HSE06 predicts that a neutral Zr vacancy (next to 2 C and 1 O) in Zr4CO (Pnc2) (24-atom cell, from the pure elements) (remark: doubtful: it includes the strain energy of another functional's geometry) has an energy of formation of 4.20 eV.
PBEsol gives a (100) slab of Hf4TiN5 (I4/m) (3.5 Å film) a surface energy per unit area of 2.17 J m⁻².
r2SCAN+SOC gives a (100) slab of MgAl2GeN4 (I-42m) (11.3 Å film) (remark: doubtful: it includes the strain energy of another functional's geometry) a surface energy per unit area of 3.83 J m⁻².
r2SCAN+D3(BJ) predicts that a (0001) slab of Ti2V4W3 (P-3m1) (8.0 Å film) (remark: doubtful: it includes the strain energy of another functional's geometry) has a surface energy per unit area of 3.57 J m⁻².
r2SCAN predicts that a (11-20) slab of Nb3VN4 (P3m1) (6.2 Å film) has a surface energy per unit area of 1.44 J m⁻².
HSE06 gives a (010) slab of Ba6O5F (C2/m) (5.8 Å film) a density of states within about 0.2 eV of the Fermi energy of 0.288 states/eV per atom.
WC predicts that a (001) film of WCr2 (about 13 Å thick, with Mo for the outermost Cr) has a vacuum work function of 4.28 eV.
PBEsol gives a film, in (100) orientation, of Zr3Ga3Al (about 10 Å thick (on the ordered crystal's own axes)) a vacuum work function of 3.81 eV.
TASK predicts that an isolated sheet of TaFeTe2 (P3m1) (2 layers) (remark: doubtful) has a vacuum work function of 3.82 eV.
HSE06 predicts that the (010) surface of AgCuNiSn (P21/m) (8.6 Å film) has a calculated energy gap of 0.00 eV.
HSE06@PBE gives a (010) slab of In2AlSb3 (Imm2) (6.8 Å film) a calculated energy gap of 0.74 eV.
PBEsol gives ZnSnPBi (Cc) an average volume per atom of 27.4 Å³/atom.
PBEsol gives a neutral iridium monovacancy (V_Ir) in Sr2Ir2GaSi (P4mm) (24-atom cell, from the pure elements) an energy of formation of 1.83 eV.
r2SCAN gives platinum replacing silver (Pt_Ag) in silver indium telluride (AgInTe2) (I-42d) (1 in 8) an energy of substitution of 1.01 eV.
When Bi2S3 (Pnma) is measured, the smallest direct gap is 1.7 eV (electrodeposited film). HSE06 gives a (0001) slab of bismuth(III) sulfide (Bi2S3) (R-3c) (6.2 Å film) a calculated direct gap Eg,dir of 1.709 eV.
rev-vdW-DF2 gives TaV2W2Si10 (I4/mmm) a density of states within about 0.4 eV of the Fermi energy of 0.286 states/eV per atom.
HSE06 predicts that the (110) surface of ZrTa2Nb3 (P4/mmm) (7.0 Å film) has a vacuum work function of 4.72 eV.
r2SCAN predicts that lead replacing germanium (Pb_Ge) (site 3 of 7) in Sn7Ge7Si2 (P3m1) (1 in 21) has a lattice constant a of 4.283 Å, a unit-cell parameter c of 28.15 Å, a ⟨d⟩ from the doped site to its 4 NNs of 2.823 Å and a ΔV/V (per-atom volumes) of 1.306 %.
PBEsol gives a neutral nickel-on-germanium antisite (Ni_Ge) in CaNiRuGe2 (I-4m2) (25-atom cell) a density of states within about 0.4 eV of the Fermi energy of 0.549 states/eV per atom.
r2SCAN+rVV10 gives CoAgAl2 (I-4m2) a density of states within about 0.2 eV of the Fermi energy of 0.369 states/eV per atom and an average Fermi velocity of 5.188 10⁵ m/s.
HSE06 gives RbLiPbCl6 (P312) a calculated widest DOS gap near the Fermi level EF of 4.394 eV and a calculated energy separation between the highest filled and lowest empty states of 2.965 eV.
HSE06 gives YNbN2O (Pmc2_1) an average volume per atom of 12.9 Å³/atom.
optB88-vdW gives gold replacing hafnium (Au_Hf) in rock-salt hafnium monocarbide (Fm-3m) (1 in 16) a density of states within about 0.4 eV of the Fermi energy of 0.186 states/eV per atom.
LDA predicts that Sr3CaAu2Zn6 (Pm) (remark: doubtful: it includes the strain energy of another functional's geometry) has an energy of mixing ΔE_mix (reference states: Ca2AuZn3 and Sr2AuZn3, both in space group Cm) of -9.720 meV per atom.
r2SCAN+SOC predicts that a (101) slab of Au2Sn (I4/mmm) (13.6 Å film) (remark: doubtful: it includes the strain energy of another functional's geometry) has a surface energy per unit area of 0.58 J m⁻².
HISS gives a (0001) slab of Fr2RbSb (P6_3/mmc) (6.0 Å film) (remark: doubtful: this k-mesh is coarse for a metal) an electron affinity (EA) of 1.48 eV.
HSE06 predicts that manganese replacing silicon (Mn_Si) in copper zinc silicon selenide (Cu2ZnSiSe4) (Pmn2_1) (1 in 4) has an energy of substitution of 0.80 eV.
HSEsol gives a (100) slab of Na4TlI5 (Immm) (9.1 Å film) a calculated direct gap Eg,dir of 3.689 eV.
r2SCAN+rVV10 predicts that a (11-20) slab of IrCo (P-6m2) (7.9 Å film) has a total magnetic moment per atom of 1.35 μB per atom.
r2SCAN gives Mo substituting for Nb in RbNbAsO5Cl (P4/nmm) (1 in 4) (remark: doubtful) a calculated widest DOS gap near the Fermi level EF of 1.750 eV.
rev-vdW-DF2 predicts that cadmium replacing sodium (Cd_Na) in CsNaSe (P4/nmm) (1 in 8) (remark: doubtful: it includes the strain energy of another functional's geometry) has an energy of substitution of 1.74 eV.
PBEsol gives a neutral yttrium monovacancy (V_Y) (site 3 of 3) in yttrium sesquiselenide (Y2Se3) (C2/m) (30-atom cell) a calculated widest DOS gap near the Fermi level EF of 0.840 eV and a calculated energy separation between the highest filled and lowest empty states of 0.168 eV.